First-principles data

TaWS₂Se₂ (space group P3m1)
functional: LDA
density of states within about 0.2 eV of the Fermi level: 0.431 states/eV per atom

layered LiCoO₂ (space group R3̄m)
functional: GW (G₀W₀@PBE)
calculated band gap: 1.88 eV

Nb4CN3 (space group P-3m1)
functional: PET-MAD-S 1.6 (machine-learned potential)
elastic constant C44: 176.6 GPa

Pb₃SnZr₂O₉ (space group Cmmm), at 12 GPa
functional: r²SCAN
lattice constant a: 5.728 Å
lattice constant b: 17.20 Å
lattice constant c: 4.051 Å
density: 8.873 g/cm³
mean distance to the nearest neighbour: 2.153 Å
mean distance from the Sn site to its 6 nearest neighbours: 2.004 Å

ZnTlGaO4 (space group R3m)
functional: PW91
remark: doubtful: the gap is so narrow that the bands may be inverted
hole mass (harmonic mean over directions): 1.957 m_e

TiSiC₂ (space group P3m1), on the lattice of ZrSiC2
functional: PBE
lowest optical phonon at the zone centre (negative if imaginary): 108.9 cm⁻¹
mean electronic relative permittivity: 12.90
long-wavelength refractive index (mean over directions): 3.591

Ca₂TiMnO₆ (space group Fm3̄m), on the lattice of Sr2TiMnO6
functional: PBEsol
mean distance to the nearest neighbour: 2.055 Å
mean distance from the Ca site to its 12 nearest neighbours: 2.708 Å

Cd₄Se₃Te (space group P3m1), +1.5% uniaxial strain along [0001]
functional: r²SCAN
energy relative to the unstrained cell: 1.208 meV/atom
uniaxial stress, positive in tension: 0.861 GPa

EuAgBi (space group P63/mmc)
functional: PBEsol
remark: doubtful
density of states within about 0.2 eV of the Fermi level: 0.741 states/eV per atom
spin polarisation near the Fermi level: 87.28 %

InAl₂As₃ (space group C222), +1.6% uniaxial strain along [010]
functional: PBEsol
volume: 24.6 Å³/atom

wurtzstannite Cu₂ZnSnS₄
functional: PBEsol
remark: doubtful: the gap is so narrow that the bands may be crossed or inverted
calculated smallest direct gap: 0.056 eV

PdCrO₂ (space group C2/m)
functional: PET-OMat-S (machine-learned potential)
remark: doubtful: it relaxed to a cell whose proportions differ from the given one's by over 8%
volume: 11.9 Å³/atom

orthorhombic BaTiO₃, -2.4% biaxial strain in the (001) plane
functional: PBEsol
static dielectric constant: 46.2
experimental value: unstrained BaTiO3 (orthorhombic perovskite, Amm2): static permittivity = 800 (213 to 268 K, approximate, below 100 MHz)

MoVS₄ (space group P3̄m1), +1% uniaxial strain along [1-100]
functional: LAK
net magnetic moment: 0.16 μB/atom

KNbSe₂ (space group P6₃/mmc), -3% biaxial strain in the (0001) plane
functional: PBE
lowest optical phonon at the zone centre (negative if imaginary): 37.73 cm⁻¹

GeSi₂C₃ (space group P3m1)
functional: r2SCAN+D3(BJ)
calculated band gap: 1.62 eV

Cu3Sn (space group P-3m1), at 2 GPa
functional: PBE
remark: doubtful
mean Fermi velocity: 9.330 10⁵ m/s

HfVTaN3 (space group P3m1)
functional: PET-OMat-S (machine-learned potential)
lowest optical phonon at the zone centre (negative if imaginary): 94.90 cm⁻¹

Fe4PtNi5 (space group P2/m)
functional: PBEsol
formation energy: -0.05 eV/atom

GaAlSb₂ (space group Pmn2₁)
functional: PBEsol
remark: doubtful
mean electron effective mass: 0.04 m_e

LaB₆ (space group Pm3̄m)
functional: PBE
lattice constant a: 4.152 Å
density: 4.727 g/cm³
mean distance to the nearest neighbour: 1.858 Å
shortest distance from B to its first shell of neighbours: 1.659 Å
longest distance from B to its first shell of neighbours: 1.763 Å
experimental value: a = 4.15 Å (D2_1 (CaB6 type)), density = 4.72 g/cm³ (cubic, CsCl type)

skutterudite BaFe₄Sb₁₂
functional: PBEsol
net magnetic moment: 0.11 μB/atom

SiGe (space group Imm2)
functional: PBEsol
longest distance from Ge to its first shell of neighbours: 2.437 Å

P₄S₃Se₃ (space group Cm)
functional: PBE+D3(BJ)
lattice constant a: 12.80 Å
lattice constant b: 3.479 Å
lattice constant c: 8.918 Å
density: 3.822 g/cm³
mean distance to the nearest neighbour: 2.307 Å
β of the conventional cell: 92.06 °

MnBr₂, two-dimensional crystal, +0.5% biaxial strain in its plane
functional: PBE
net magnetic moment: 1.67 μB/atom

MnFe₃ (space group P2/m)
functional: PBEsol
volume: 10.8 Å³/atom

zinc-blende GaAs (space group F-43m), -0.75% biaxial strain in the (001) plane
functional: PBE
calculated band gap: 0.19 eV
experimental value: unstrained GaAs (zincblende, F-43m): band gap = 1.42 eV (298 K)

YPb₂TaO₆ (space group P4/mmm), at 4 GPa
functional: PBE
volume: 14.6 Å³/atom

Lu3Sc5Se (space group P-62m), on the lattice of Lu3Sc5Te
functional: r2SCAN+SOC
calculated band gap: 0.00 eV

Ru5NiGe3Si3 (space group Imm2), +2.4% uniaxial strain along [010]
functional: PBEsol
density of states within about 0.4 eV of the Fermi level: 0.420 states/eV per atom
energy relative to the unstrained cell: 4.299 meV/atom
uniaxial stress, positive in tension: 4.389 GPa

WC-type WN, at 4 GPa
functional: PBE
change in volume: -1.041 %

YSnSbS₄, two-dimensional crystal, on the lattice of ScSnSbS4
functional: r²SCAN
remark: doubtful: differences from other cells or methods may come from unequal k-meshes, smearings or other settings
mean electron effective mass: 2.35 m_e